crystal; symmetry; system; method; remark; result
GaLa2Te; Cmcm; (0 0 1) surface plane, 17.4 Å film; SevenNet-l3i5 (machine-learned potential); -; surface formation energy 0.53 J m⁻²
RbK2Bi; P-6m2; (11-20) surface, 6.2 Å film; HSE06; -; ionisation energy 2.11 eV
Zr6AlO; R-3; neutral O vacancy, 32-atom cell, from the pure elements; SevenNet-l3i5 (machine-learned potential); -; formation energy E_f 6.02 eV
Al2Mo5Ti; P-4m2; silicon substituting for aluminum (Si_Al), 1 in 8; HSE06; doubtful: it includes the strain energy of another functional's geometry; substitution energy -0.83 eV
Al3InBAs5; R3m; (11-20) surface plane, 3.9 Å film; r2SCAN; -; ionisation energy 5.53 eV
zinc-blende HgTe; -; arsenic substituting for mercury (As_Hg), 1 in 16; PBEsol; -; theoretical highest occupied to lowest unoccupied eigenvalue gap 0.000 eV
Zn4CdSe2Te3; Cm; (0 1 0) surface plane, 4.2 Å film; r2SCAN; -; surface formation energy 0.27 J m⁻²
SrNi3Al2; P6/mmm; Ge substituting for Al, 1 in 12; r2SCAN; -; "lattice parameter a 5.395 Å; lattice parameter c 3.745 Å; average nearest-neighbor distance at the 6-coordinate dopant site 2.413 Å; change in cell volume per atom -0.120 %"
Ni6Pt5Co; Immm; -; PET-OMat-S (machine-learned potential); without LO-TO splitting; highest optical phonon frequency at Γ 239 cm-1
rutile TiO2; P4_2/mnm; (1 1 0) surface plane, 9.8 Å film; r2SCAN; -; "average nearest-neighbor distance 1.890 Å; slab thickness d between the centres of the outermost atoms 8.940 Å; minimum distance between any two atoms 1.833 Å"
Zn8Ag4La; C2/m; -; r2SCAN; -; density of states within about 0.4 eV of the Fermi energy 0.449 states/eV per atom
Pt3TeSe5; -; atomically thin sheet; HSE06; -; "theoretical largest gap near E_F 1.772 eV; theoretical highest occupied to lowest unoccupied eigenvalue gap 1.772 eV"
IrV2WO8; Imm2; indium substituting for vanadium (In_V) (site 2 of 2), 1 in 6; PBEsol; -; "density of states within about 0.4 eV of the Fermi energy 0.351 states/eV per atom; spin polarization near the Fermi level 57.50 %; total magnetization of the cell 5.387 μB; largest atomic spin magnetic moment 1.070 μB"
TlBeCl3; C2/m; (1 1 0) surface plane, 6.8 Å film; r2SCAN; -; theoretical lowest direct band-gap energy E_dir 5.063 eV
D022 Pt3V; I4/mmm; scandium substituting for platinum (Sc_Pt) (site 2 of 2), 1 in 27; PET-OMat-S (machine-learned potential); -; substitution energy -1.20 eV
Ca2NBr; R-3m; (11-20) surface plane, 7.3 Å film; PBEsol; -; EA 1.84 eV